Crystal, Space group, Method, Surface energy [J/m2]
LaTh3C4 (100), "Pm-3m, No. 221", r2SCAN+rVV10, 1.02